At the PBEsol level, GePb3C3Sn (#6) ((100) biaxial strain, ε = -1%) shows a density of states N(E) averaged over approximately E_F ± 0.2 eV of 0.177 states/eV per atom, an E_strain of 2.331 meV atom⁻¹ and a mean in-plane stress σ_∥ (positive = tensile) of -1.673 GPa.

According to rev-vdW-DF2, ScBN2 (P-6m2) has a density of states N(E) averaged over approximately E_F ± 0.2 eV of 0.452 states/eV per atom and a mean Fermi speed of 1.785 10⁵ m/s.

At the PBE level, titanium nitride (TiN) (+1.5% axial strain in the [001] direction) shows a density of states N(E) averaged over approximately E_F ± 0.2 eV of 0.436 states/eV per atom, a mean Fermi speed of 6.848 10⁵ m/s, an E_strain of 3.494 meV atom⁻¹ and a uniaxial stress (tension positive) of 7.732 GPa.

According to LDA, WTaS4 (#187) ((0001) biaxial strain, ε = +1%) has a density of states N(E) averaged over approximately E_F ± 0.2 eV of 0.397 states/eV per atom.